DFT results

| crystal | space group | functional | enthalpy of mixing ΔH_mix from the C2/m end members Ba5SnS6 and Sr5SnS6 [meV per atom] |
|---|---|---|---|
| Ba2Sr3SnS6 | No. 5 | SOGGA | 9.020 |